Simulation summary

Compound	Symmetry	Case	Functional	Remark	Lattice thermal conductivity at room temperature for a defect concentration of 1 × 10¹⁷ cm⁻³ [W/m-K]	κL at room temperature with 1 × 10¹⁸ defects/cm³ [W/m-K]	kL (300 K, defect conc. 1e19 cm⁻³) [W/m-K]	Lattice heat conductivity for 1 × 10²⁰ defects per cubic centimetre at room temperature [W/m-K]
3C-silicon carbide	F-43m	Br dopant on a C site, +1 charge state, excluding phonon scattering by free carriers	HSE06 (partly with r2SCAN force constants) + T-matrix and Boltzmann transport	the same calculation in r2SCAN missed its lab check on dopants that give free carriers; the defect's scattering is probably a little low; may not be converged in the phonon mesh; from a small supercell, whose images affect the defect strongly	536	503	389	204